First-principles data

Ca2ScBiO6 (space group Fm-3m)
functional: HSE06 hybrid DFT
formation energy: -2.36 eV atom⁻¹

orthorhombic Sn₃BaS₄ (space group Cmmm, orthorhombic)
functional: PET-OMat-S (machine-learned potential)
formation energy: -0.79 eV atom⁻¹

RbV2S2O (space group P4/mmm)
functional: r2SCAN+D3(BJ)-ATM
formation energy: -1.82 eV atom⁻¹

orthorhombic CuKS (space group Cmcm, orthorhombic)
functional: DFT (PBEsol)
formation energy: -0.72 eV atom⁻¹

monoclinic ordered Ga₀.₂₅In₀.₇₅As₀.₅Sb₀.₅ (space group Pm, monoclinic)
functional: rSCAN
remark: doubtful: it includes the strain energy of another functional's geometry
formation energy: -0.26 eV atom⁻¹

tetragonal MgS (space group P4₂/mnm, tetragonal)
functional: rVV10
remark: doubtful: it includes the strain energy of another functional's geometry
formation energy: -1.58 eV atom⁻¹
measured: MgS (Fm-3m): formation enthalpy = -346 kJ/mol, or -1.793 eV/atom (298.15 K)

tetragonal Al₄Co₂Fe (space group I4/mmm, tetragonal)
functional: r2SCAN meta-GGA
remark: doubtful
formation energy: -0.36 eV atom⁻¹

tetragonal Cu₃Pt₂ (space group I4/mmm, tetragonal)
functional: r2SCAN meta-GGA
formation energy: -0.15 eV atom⁻¹

orthorhombic Ni₄PtPd₂Fe (space group Pmmm, orthorhombic)
functional: r2SCAN+rVV10
remark: doubtful: it includes the strain energy of another functional's geometry
formation energy: -0.07 eV atom⁻¹

rhombohedral Sn₂Ge₂C₃ (space group R3m, rhombohedral)
functional: DFT (PBEsol)
formation energy: 0.80 eV atom⁻¹

AuPd4Sb (space group R-3m)
functional: PET-MAD-S 1.6 (machine-learned potential)
formation energy: -0.06 eV atom⁻¹

orthorhombic Pd₂Fe (space group Pnma, orthorhombic)
functional: MACE-MPA-0 (machine-learned potential)
formation energy: -0.10 eV atom⁻¹

orthorhombic SnIn₄Sb₂Se (space group Aem2, orthorhombic)
functional: HSE06 hybrid DFT
remark: doubtful: it includes the strain energy of another functional's geometry
formation energy: -0.23 eV atom⁻¹

monoclinic Ag₃Cl₅ (space group C2/m, monoclinic)
functional: r2SCAN meta-GGA
formation energy: -0.57 eV atom⁻¹

monoclinic Zn₂Ni₄Y₃ (space group C2/m, monoclinic)
functional: HSE06 hybrid DFT
formation energy: -0.33 eV atom⁻¹

cubic Ag₂Pd₆B (space group Fm3̄m, cubic)
functional: mBEEF
formation energy: -0.20 eV atom⁻¹

rhombohedral As₂S₂Se (space group R3m, rhombohedral)
functional: HSE06+D3(BJ)
formation energy: -0.13 eV atom⁻¹

hexagonal Ni₅Lu (space group P6/mmm, hexagonal)
functional: WC
remark: doubtful: it includes the strain energy of another functional's geometry
formation energy: -0.33 eV atom⁻¹

hexagonal BiAgSr (space group P6̄m2, hexagonal)
functional: WC
formation energy: -0.58 eV atom⁻¹

trigonal CoLiNa₂H₆ (space group P3̄m1, trigonal)
functional: DFT (PBEsol)
formation energy: -0.32 eV atom⁻¹

tetragonal Au₄Sc₃ (space group I4/mmm, tetragonal)
functional: HSE06 hybrid DFT
formation energy: -0.75 eV atom⁻¹

PbZn4S3Se2 (space group C2/m)
functional: r2SCAN meta-GGA
formation energy: -0.60 eV atom⁻¹

rhombohedral BiScCd₂O₆ (space group R3, rhombohedral)
functional: DFT (PBEsol)
formation energy: -1.69 eV atom⁻¹

monoclinic Bi₃Sb₂S₂ (space group C2/m, monoclinic)
functional: PET-OMAD-S (machine-learned potential)
formation energy: -0.10 eV atom⁻¹

trigonal Al₆AsN₅ (space group P31m, trigonal)
functional: r2SCAN meta-GGA
formation energy: -1.29 eV atom⁻¹

triclinic SnAgCl₃ (space group P1, triclinic)
functional: WC
remark: doubtful: it includes the strain energy of another functional's geometry
formation energy: -0.77 eV atom⁻¹

monoclinic C₆H₆INO (space group P2₁, monoclinic)
functional: rVV10
formation energy: -0.20 eV atom⁻¹

CoAg2 (space group I4/mmm)
functional: DFT (PBEsol)
formation energy: 0.35 eV atom⁻¹

monoclinic Pd₈SbP₂ (space group C2/m, monoclinic)
functional: DFT-LDA
remark: doubtful: it includes the strain energy of another functional's geometry
formation energy: -0.48 eV atom⁻¹

ScAlO3 (space group P21/m)
functional: RPA@r2SCAN
formation energy: -3.60 eV atom⁻¹

tetragonal Pt₃ReY₂Si₄ (space group P4̄m2, tetragonal)
functional: HSE06 hybrid DFT
formation energy: -1.11 eV atom⁻¹

MnPt7 (space group R-3m)
functional: OFR2
remark: doubtful: it includes the strain energy of another functional's geometry
formation energy: -0.21 eV atom⁻¹